Simulation summary

- Bi2Te3-type indium(III) telluride: HSE06 hybrid DFT electronic density of states near the Fermi level (within about 0.4 eV) 0.219 states/eV per atom
- cadmoselite (cadmium selenide), substitutional Sb impurity at the Cd site, substitution level 1/18: PBEsol+D3(BJ) (remark: doubtful: it includes the strain energy of another functional's geometry) substitution energy 2.34 eV
- CdTiO3 (Pmc21), In substituting for Ti, 1 in 8: DFT-LDA (remark: doubtful: the moment doesn't fit the electron count, so bands are partly filled on this k-mesh) total spin moment per cell 0.858 μ_B, largest single-site spin moment (m_max) 0.104 μ_B
- In4AlN5 (Cm), neutral In vacancy (site 2 of 4), 30-atom cell, from the pure elements: HSE06 hybrid DFT (remark: doubtful: it includes the strain energy of another functional's geometry) ΔE_f 6.47 eV
- MgLaAu₄Zn₂ (R3̄m, No. 166), neutral vacant La site, 32-atom simulation cell: SOGGA11 electronic density of states near the Fermi level (within about 0.4 eV) 0.416 states/eV per atom
- Ba₂C₂Br (C2/c, No. 15): vdW-DF-cx (remark: doubtful: the average over energy may be far from the value at the Fermi level itself, and can even change the other way) electronic density of states near the Fermi level (within about 0.4 eV) 0.358 states/eV per atom
- La₃CuO₆ (P2/m, No. 10), (110) facet, slab thickness = 12.6 Å: r2SCAN+D3(BJ)-ATM electron affinity (EA) 4.36 eV
- Hf₂Ni₂Si₃ (P2₁/m, No. 11), neutral vacant Si site (6-fold site), 28-atom simulation cell: DFT (PBEsol) electronic density of states near the Fermi level (within about 0.4 eV) 0.452 states/eV per atom